Simulation summary

YSc4InN6 (Cm) (-4.5% uniaxial strain along [010], other dimensions held) was studied in DFT (LDA), where its calculated minimum vertical band gap equals 0.325 eV. Within DFT (PBE), ScPb2SbO6 (Imm2) ((100)-plane biaxial strain: -0.8%) is found to have an electron effective mass of 0.36 mₑ. InGa2Al3N6 (P3m1) (-3% uniaxial strain along [0001]) was studied in DFT (PBEsol), where its mh* (harmonic average over directions) equals 0.828 mₑ, its energy relative to the unstrained structure equals 10.14 meV per atom and its uniaxial stress σ (positive in tension) equals -8.976 GPa. A two-dimensional (2D) nanosheet of HfNbS4 (biaxial in-plane strain ε = -2%) was studied in WC, where its average DOS within approximately ±0.2 eV of the Fermi level equals 0.347 states/eV per atom.